| crystal | symmetry | case | method | remark | result |
|---|---|---|---|---|---|
| TaNb3AsSb3 | #25 | - | rev-vdW-DF2 | doubtful: it includes the strain energy of another functional's geometry | formation energy from the elements -0.11 eV atom⁻¹ |
| MnNi7 | #225 | (001) biaxial strain, ε∥ = -2.25%, ε⊥ = 0 | r2SCAN+rVV10 | - | magnetic moment per atom 1.02 μB per atom |
| YAgGa2Al | #119 | - | PET-OMat-S (machine-learned potential) | without LO-TO splitting | highest-frequency Γ mode without LO–TO splitting 259 1/cm |
| Zr2GeC | #160 | - | r2SCAN meta-GGA | without LO-TO splitting | highest-frequency Γ mode without LO–TO splitting 557 1/cm |
| Cs2AuCdI | #129 | 2 GPa | GGA-PBEsol | without LO-TO splitting | highest-frequency Γ mode without LO–TO splitting 127 1/cm |
| WCu5Al4 | P4/mmm | on the lattice of WRu5Al4 | GGA-PBEsol | - | mean density of states in a window of roughly ±0.2 eV centred on EF 0.322 states/eV per atom |
| CsSbN | #12 | - | GGA-PBEsol | - | V/N 35.3 A^3/atom |
| RbSiH2 | #5 | - | BEEF-vdW | - | V/N 25.6 A^3/atom |
| Sn2AsS | #166 | uniaxially strained by -3.6% along [11-20] | PET-OMat-S (machine-learned potential) | - | V/N 24.1 A^3/atom |
| CuAuSn | #139 | uniaxially strained by +1.5% along [110] | MACE-MPA-0 (machine-learned potential) | - | lowest zone-centre optic mode frequency (negative when imaginary) 18.37 1/cm |
| CuZn2Ga | #123 | - | vdW-DF3-opt1 | - | V/N 14.1 A^3/atom |
| chalcopyrite BeSiN2 | - | - | HISS | - | calculated Eg 5.70 eV |